Within PET-OMat-S (machine-learned potential), Gd₃Ag₃Si₂Ge in P6̄2m is found to have a bulk modulus B of 77 GPa.
Within WC, LiAlS2 in R-3m is found to have a computed lowest direct band-gap energy E_dir of 2.415 eV.
Within r2SCAN+D3(BJ), Au₂Bi₂O₂SSe in P4mm (on the lattice of Ag2Bi2O2SSe) is found to have a computed E_gap of 0.24 eV.
Pb₄S₃Te in C2/m (+0.75% uniaxial strain along [100]) was studied in PBEsol, where its computed lowest direct band-gap energy E_dir equals 0.363 eV.